Simulation summary

Within PET-OMat-S (machine-learned potential), spinel CuCr2Se4 is found to have a formation energy of -0.48 eV/atom.